DFT results

Crystal & Space group & System & observed & Theory & Remark & Result \\
\hline
SrYMg4Pd2 & Amm2 & - & - & HSE06 hybrid DFT & - & formation energy from the elements -0.54 eV atom⁻¹ \\
BaSrMnZn2As2O2 & I4mm & +1% biaxial strain in the (001) plane, other dimensions held & - & BEEF-vdW & - & max. atomic spin moment ms 4.263 Bohr magnetons \\
FeNiPt6 & I4/mmm & - & - & DFT-LDA & - & net magnetic moment μ 0.71 μ_B/atom \\
Al5As4Sb & I-4 & - & - & DFT (PBEsol) & without LO-TO splitting & highest optical phonon frequency at Γ 347 1/cm \\
3R-WS2 & - & +1.5% uniaxial strain along [1-100], other dimensions held & unstrained WS2 (3R, R3m): smallest direct gap = 2.06 eV (77 K, A exciton transition energy, exciton binding not added) & M06-2X & - & calculated Eg (direct) 4.125 eV \\
CF2OS & P2_1/c & -2.25% biaxial strain in the (010) plane & - & r2SCAN+rVV10 & - & CBM effective mass 3.15 m_0 \\
Re2SSeTe2 & P3m1 & - & - & rVV10 & - & wavenumber of the lowest-lying optical phonon at the Brillouin zone centre (negative if imaginary) 10.49 1/cm \\
In5Ga3As8 & Pmm2 & Pmm2 order with 54% unlike pairs & - & LAK & doubtful: it includes the strain energy of another functional's geometry & relative energy taking the Pmm2 atomic ordering with 38% unlike-species pairs as zero 0.178 meV atom⁻¹ \\
Ag2FeCuBi2O8 & P-4 & - & - & PET-OMat-S (machine-learned potential) & without LO-TO splitting & highest optical phonon frequency at Γ 584 1/cm \\
V6CSe2 & C2/m & - & - & PET-OMat-S (machine-learned potential) & - & formation energy from the elements -0.38 eV atom⁻¹ \\
CsCl3 & R-3m & - & - & PBEsol+D3(BJ) & - & atomic volume 45.3 A^3/atom \\
cubic perovskite BaNbO3 & - & -1% biaxial strain in the (110) plane & - & PBEsol+DMFT & - & largest persistent d-electron local moment in the paramagnet 0.214 Bohr magnetons; largest instantaneous d-electron local moment 1.487 Bohr magnetons; quasiparticle mass enhancement factor m*/mb 1.244 \\
ZrV2C2 & Immm & - & - & MS-B86bl & - & density of states within about 0.2 eV of the Fermi energy 0.366 states/eV per atom \\
CoPtPdNi5 & P4/mmm & - & - & PBEsol+DMFT & - & largest persistent d-electron local moment in the paramagnet 1.567 Bohr magnetons; largest instantaneous d-electron local moment 1.861 Bohr magnetons \\
Cd3ZnSSe3 & P3m1 & +1.5% uniaxial strain along [1-100] & - & DFT (PBEsol) & - & E(ε) − E(0) 0.714 meV atom⁻¹; uniaxial stress (tension positive) 0.665 GPa \\
La3MnAlS7 & P6_3 & spins alternating (0001) planes & - & vdW-DF & doubtful: it includes the strain energy of another functional's geometry & energy relative to the FM-initialized state -121.2 meV per Mn atom \\